Compound; Space group; Case; Theory; Remark; Result
HfTiV2N4 (hafnium titanium vanadium nitride); Pmm2, no. 25; +1.6% [001] uniaxial strain; DFT-r2SCAN; -; "unit-cell parameter a 3.011 Å; b 4.265 Å; c-axis length 6.103 Å; density 8.142 g cm⁻³; ⟨dNN⟩ 2.083 Å; shortest Ti–X distance (X in the first shell) 2.063 Å"
HfZrTiO6 (hafnium zirconium titanium oxide); I4mm, no. 107; -; MS-B86bl; doubtful; directionally averaged hole effective mass (harmonic mean) 0.639 m_e